Computed values

KCuP2Se5 (P21/c) by r²SCAN+rVV10 -> electron effective mass mn* (density of states) 4.1 m₀, Nc at 300 K 2.1e+20 cm^-3, gap to the next-higher conduction band 0.00 eV, hole effective mass mp* 2.6 m₀, hole density-of-states effective mass 2.6 m₀, valence band effective density of states Nv at 300 K 1e+20 cm^-3